Calculated properties

| crystal | symmetry | method | PDOS(E_F) of zirconium 4d orbitals per eV per atom of Zr | PDOS(E_F) of iridium 5d orbitals per eV per atom of Ir |
|---|---|---|---|---|
| ZrIr7 | Fm-3m, no. 225 | r²SCAN | 0.21 | 0.61 |